| Crystal | Space group | System | Theory | Result |
|---|---|---|---|---|
| CaNi2P2 | I4/mmm, no. 139 | uniaxially strained by +2.4% along [001] | MACE-MPA-0 (machine-learned potential) | energy relative to the unstrained cell 3.283 meV/atom; uniaxial stress, positive in tension 2.910 GPa |
| HfSi5N8 | Pm | - | GFN1-xTB (tight binding) | lowest optical phonon at the zone centre (negative if imaginary) 51.60 cm⁻¹ |